| Formula | Symmetry | Case | Theory | Remark | Result |
|---|---|---|---|---|---|
| Zr₅Ru₄In | P4/mmm, no. 123 | +2.4% uniaxial strain along [100] | r2SCAN meta-GGA | - | energy relative to the unstrained cell 7.855 meV/atom; uniaxial stress, positive in tension 5.458 GPa |
| InAl2 | P-3m1 | -2% biaxial strain in the (0001) plane | r2SCAN meta-GGA | doubtful | energy relative to the unstrained cell 7.000 meV/atom |
| ZnAl₂SnN₄ | Pm, no. 6 | +2% biaxial strain in the (001) plane | PET-MAD-S 1.6 (machine-learned potential) | - | energy relative to the unstrained cell 10.31 meV/atom; mean in-plane stress, positive in tension 6.815 GPa |
| ordered Zr₀.₅Ti₃.₅AuAg | I4mm, no. 107 | +1.5% biaxial strain in the (001) plane | SevenNet-l3i5 (machine-learned potential) | - | energy relative to the unstrained cell 0.975 meV/atom; mean in-plane stress, positive in tension 0.554 GPa |
| SiGe₄C₃ | I-42m, no. 121 | +3% biaxial strain in the (100) plane | SCAN+rVV10 | - | energy relative to the unstrained cell 21.83 meV/atom; mean in-plane stress, positive in tension 7.986 GPa |
| CuBi | Pmma, no. 51 | -1% biaxial strain in the (001) plane | r²SCAN+D3(BJ) | - | energy relative to the unstrained cell 2.565 meV/atom; mean in-plane stress, positive in tension -1.772 GPa |
| SrSb₄O₆Br₂ | I4/mmm, no. 139 | +0.75% biaxial strain in the (001) plane | rVV10 | - | energy relative to the unstrained cell 1.088 meV/atom; mean in-plane stress, positive in tension 1.242 GPa |
| Hf₄TiAl₃ | Fmmm, no. 69 | +4.5% biaxial strain in the (001) plane | r2SCAN meta-GGA | doubtful | energy relative to the unstrained cell 36.22 meV/atom |
| C2H6N10S2 | P-1 | -0.5% biaxial strain in the (001) plane | rVV10 | - | energy relative to the unstrained cell 0.089 meV/atom; mean in-plane stress, positive in tension -0.238 GPa |
| ordered Mg₀.₂₅Hg₀.₇₅S | R3m, no. 160 | +1.6% biaxial strain in the (0001) plane | DFT (PBEsol) | - | energy relative to the unstrained cell 3.830 meV/atom; mean in-plane stress, positive in tension 1.560 GPa |
| silicon(IV) oxide | Cc, no. 9 | +1.5% biaxial strain in the (001) plane, other dimensions held | Tersoff (force field) | - | energy relative to the unstrained cell 3.704 meV/atom; mean in-plane stress, positive in tension 2.461 GPa |
| Zr5NiZn4 | P4/mmm | +1.6% biaxial strain in the (001) plane | DFT (PBEsol) | - | energy relative to the unstrained cell 2.384 meV/atom; mean in-plane stress, positive in tension 1.468 GPa |
| Hg₇Se₅Te₂ | R3m, no. 160 | -0.75% biaxial strain in the (0001) plane | Stillinger-Weber (force field) | - | energy relative to the unstrained cell 0.789 meV/atom; mean in-plane stress, positive in tension -0.568 GPa |
| CF₅NS₂ | P-1, no. 2 | +1% biaxial strain in the (100) plane | rev-vdW-DF2 | - | energy relative to the unstrained cell 0.092 meV/atom; mean in-plane stress, positive in tension 0.152 GPa |
| Ti₄WCu₃ | P4/mmm, no. 123 | -3% biaxial strain in the (100) plane | EAM (force field) | - | energy relative to the unstrained cell 10.19 meV/atom; mean in-plane stress, positive in tension -3.456 GPa |
| Cd₃S₂Te | Cm, no. 8 | +4.5% biaxial strain in the (001) plane, other dimensions held | Stillinger-Weber (force field) | - | energy relative to the unstrained cell 42.09 meV/atom; mean in-plane stress, positive in tension 5.041 GPa |